DFT results

Compound	Symmetry	System	Theory	Remark	Result	experimental value
TiGeO₄	I4̄m2	+1% biaxial strain in the (001) plane	r²SCAN	without LO-TO splitting	highest optical phonon frequency at Γ 739 cm-1	-
AgInGa₄Te₄Se₄	P4̄2m	-	r²SCAN+D4	-	calculated band gap Eg 0.79 eV	-
Zr₃MoIr₂	Cmmm	on the lattice of Ti3MoIr2	GGA-PBEsol	-	softest optical mode frequency at q = 0 (negative if unstable) 110.0 cm-1	-
AuInSb₂	P4mm	-	GGA-PBEsol	-	near-Fermi-level density of states (DOS, window half-width ≈ 0.2 eV) 0.474 states/eV per atom	-
Au₅In	P6̄m2	-	HSE	-	near-Fermi-level density of states (DOS, window half-width ≈ 0.2 eV) 0.245 states/eV per atom	-
Pb₂Fe₂OS₂F₂	I4/mmm	at 4 GPa	AM05	-	near-Fermi-level density of states (DOS, window half-width ≈ 0.2 eV) 0.504 states/eV per atom; spin polarization near EF -46.02 %; highest spin moment of any atom 3.237 μB	-
rhombohedral LaAlO3	R-3c	+2.4% biaxial strain in the (10-10) plane	HSE	-	calculated band gap Eg 5.09 eV	unstrained LaAlO3 (perovskite, R-3c): band gap = 5.6 eV
YScGa₂N₄	P4/mmm	-	PET-OMat-S (machine-learned potential)	-	c44 123.2 GPa; Poisson's ratio νH in the Hill approximation 0.212; polycrystalline P-wave velocity 7.517 km/s; transverse elastic wave velocity in the polycrystal 4.546 km/s; Debye temperature from elastic constants 655.9 K	-
Al₂B₆N₅P₃	P3m1	-	GFN1-xTB (tight binding)	-	shear modulus (VRH average) 103.0 GPa; Hill Young's modulus EH 261.7 GPa; c11 322.4 GPa; c12 132.2 GPa; c13 91.88 GPa; c33 437.5 GPa	-
NaMgAs	R3̄m	-	r²SCANh	-	calculated minimum direct band gap 2.109 eV	-
CaZn₂Bi₂	C2/m	-	GGA-PBEsol	-	near-Fermi-level density of states (DOS, window half-width ≈ 0.4 eV) 0.102 states/eV per atom	-
KSnAs	R3m	-	GGA-PBEsol	-	mh* (harmonic average over directions) 0.306 mₑ; shear modulus (VRH average) 18.14 GPa; Hill Young's modulus EH 44.92 GPa; c11 61.03 GPa; c12 18.32 GPa	-
CaRuO₄	I4₁/a	+0.5% biaxial strain in the (001) plane	HSE	-	volume 13.1 Å3/atom	-
Mg₃SnTe₄	P4/mmm	-	HSE12s	-	incompressibility 49 GPa	-
In₃GaAl₂P₄As₂	Cm	-	GGA-PBEsol	-	volume 23.5 Å3/atom	-
ZnHfO₃	Amm2	-	GGA-PBEsol	doubtful: two programs disagree under PBEsol	softest optical mode frequency at q = 0 (negative if unstable) 27.97 cm-1	-
lithium indium telluride (LiInTe₂)	P3̄m1	-0.75% uniaxial strain along [11-20]	r²SCAN+rVV10	-	volume 26.7 Å3/atom	-
Al₂Sn₂SeS₃	Fmm2	-	TM	-	enthalpy of formation -0.72 eV per atom	-
orthorhombic silicon disulfide	Ibam	-	HSE12s	-	calculated minimum direct band gap 4.269 eV	-
HfZrTi₂N₄	Cmmm	-	PET-OMAD-S (machine-learned potential)	without LO-TO splitting	highest optical phonon frequency at Γ 658 cm-1	-
Zr₂VWCo₂Si₄	C222	-	HSE	-	near-Fermi-level density of states (DOS, window half-width ≈ 0.4 eV) 0.306 states/eV per atom; spin polarization near EF 11.63 %; highest spin moment of any atom 2.011 μB	-
Zn2C3	C2/m	-	HSE	-	electron effective mass 1.03 mₑ	-
MoRu₅Al₄	P4/mmm	-	GGA-PBEsol	-	softest optical mode frequency at q = 0 (negative if unstable) 81.10 cm-1	-
AgPbCl₃	Pm	-	optB86b-vdW	-	mh* (harmonic average over directions) 1.148 mₑ	-